Computed values

Crystal & Symmetry & System & Functional & Remark & γ$_{surf}$ [J m⁻²] & experimental value \\
\hline
Na6BaI8 & Fm-3m & (110) surface & r²SCAN & - & 0.31 & - \\
AlZnAu$_{4}$Sc$_{2}$ & P4/mmm & (112) slab & r²SCAN & - & 1.16 & - \\
Ga$_{2}$Ru$_{2}$MnGe & P4mm & (001) slab & r²SCAN & - & 1.24 & - \\
LiAlTe2 & Pna21 & (010) surface & r²SCAN & - & 0.35 & - \\
CoNiNa$_{2}$O$_{4}$ & C2/c & (10$\bar{1}$) slab & r²SCAN & - & 0.72 & - \\
hcp iron & - & (20$\bar{2}$3) slab & r²SCAN & perhaps lowered by a distortion & 1.67 & Fe (Im-3m): mean surface energy = 2.1 J/m² (generally measured just below the melting point) \\
TaOsAs & F-43m & (210) surface & r²SCAN & - & 2.43 & - \\
TaBiCl$_{8}$ & Pnma & (101) slab & r2SCAN+rVV10 & - & 0.09 & - \\
AlRhMn$_{6}$ & Amm2 & (001) slab & r²SCAN & - & 1.63 & - \\
InPt$_{4}$Sc$_{3}$ & Pmma & (110) slab & r²SCAN & - & 1.36 & - \\
Co$_{4}$LaB$_{4}$ & P4$_{2}$/n & (110) slab, non-spin-polarized & r²SCAN & - & 1.86 & - \\
WNbO$_{4}$ & I4$_{1}$md & (110) slab & r²SCAN & - & 1.38 & - \\
Cu$_{2}$Mn & Cmme & (132) slab & r²SCAN & - & 1.57 & - \\
BaSrAg2Bi2 & Pnnm & (211) surface & r2SCAN+rVV10 & - & 0.72 & - \\
PoTeSe & P21/m & (001) surface & r2SCAN+rVV10 & - & 0.20 & - \\
CuZr2N3 & P63/mmc & (10-11) surface & r²SCAN & - & 1.70 & - \\